Simulation summary

Hf2Ni4Si4Zr [Immm], uniaxial [001] strain of -1% by r2SCAN -> a 3.840 angstrom, b 6.370 angstrom, unit-cell edge length c 12.46 angstrom, ρ_calc 8.665 g/cm³, mean nearest-neighbor separation 2.432 angstrom, minimum distance from Ni to its nearest neighbors 2.312 angstrom
CrN5VW3 [R3m], under 4.5 GPa by PBEsol (remark: not the ground state) -> a 2.828 angstrom, unit-cell edge length c 40.27 angstrom, ρ_calc 12.94 g/cm³, mean nearest-neighbor separation 2.086 angstrom, minimum distance from V to its nearest neighbors 2.040 angstrom, maximum distance from V to its first-shell neighbors 2.057 angstrom
CoCu4Ni3 [P-4m2] by PET-OMat-S (machine-learned potential) -> Voigt–Reuss–Hill shear modulus 68.06 GPa, E_Hill 180.7 GPa, elastic stiffness constant C11 223.8 GPa, elastic stiffness constant C12 149.8 GPa, elastic stiffness constant C13 149.0 GPa, elastic stiffness constant C33 226.0 GPa
La2N2Se2Zr [I4/mmm] by PET-OMat-S+D3(BJ) (machine-learned potential) -> elastic stiffness constant C44 38.17 GPa, polycrystalline Poisson's ratio ν (Hill average) 0.258, longitudinal wave speed c_L in a polycrystal 5.292 km/s, transverse acoustic velocity v_T in polycrystalline form 3.021 km/s, θ_D from the mean sound velocity 369.5 K
C4Ge2Pb3Sn3 [Pmm2], uniaxial [100] strain of -2% by PBEsol -> volume 20.8 Å3/atom
AlCo2Ga2 [P-3m1] by HSE06 -> volume 13.2 Å3/atom
P2Zn [R3m] by optPBE-vdW -> near-Fermi-level density of states (DOS, window half-width ≈ 0.2 eV) 0.352 states/eV per atom, mean Fermi velocity ⟨v_F⟩ 8.731 10⁵ m/s, elastic stiffness constant C11 105.7 GPa, elastic stiffness constant C12 49.36 GPa, elastic stiffness constant C13 17.32 GPa, elastic stiffness constant C33 108.6 GPa
C6H8N10O10 [P-1], +0.8% (010) biaxial strain by r2SCAN+D3(BJ) -> calculated min. direct gap 2.641 eV